Computed values

crystal & space group & system & functional & average volume per atom [Å3/atom] \\
\hline
CdCu3O4 & Pm & at a pressure of 5 GPa & PBEsol & 11.4 \\